DD-PBE0 on HSE06 geometries gives a pair made of Ti incorporated on the Hf sublattice and a vacant O site (Ti_Hf–Va_O) in baddeleyite-type HfO2 (spin-1 defect with charge -2, at the oxygen site surrounded by 4 hafnium atoms at an average of 2.20 Å, symmetry close to C1) a net spin on all the Hf atoms of 0.13 electrons, a net spin on all the O atoms of 0.27 electrons and a net spin on all the Ti atoms of 1.59 electrons.